First-principles data

Q: What does PBEsol give for Ta<sub>3</sub>Hg<sub>2</sub>C<sub>2</sub> (space group R-3m, No. 166)?
A: The calculated band gap is 0.00 eV.

Q: What does HSE06 give for SrBe<sub>2</sub>N<sub>2</sub> (space group P4/mbm, No. 127)?
A: The calculated band gap is 1.92 eV.

Q: What does HSE06 give for CaTi<sub>4</sub>Sn<sub>3</sub>O<sub>12</sub> (space group I4mm, No. 107)?
A: The calculated band gap is 2.14 eV.

Task: estimate the r²SCAN result for ordered Ta<sub>0.5</sub>Nb<sub>0.5</sub>C (space group P-6m2, No. 187).
Answer: calculated band gap 0.00 eV